## Hf₀.₅Zr₀.₅O₂ + 3.12 at.% Mg (cation basis), orthorhombic Pbca, antipolar, with 1.56% of O sites empty to balance the dopant charge, zero pressure, one Zr₁₆Hf₁₅MgO₆₃ SQS
LDA results
remark: not checked against measurements
energy relative to the polar orthorhombic Pca2_1 phase: -12.5 meV per formula unit

## antipolar orthorhombic HfO₂ (Pbca) with 6.25 cat.% Y, 3.12 cat.% Si and charge-compensating oxygen vacancies (1.56% of O sites), zero pressure, one Hf₂₉Y₂SiO₆₃ SQS
LDA results
remark: not checked against measurements
energy relative to the polar orthorhombic Pca2_1 phase: -13.1 meV per formula unit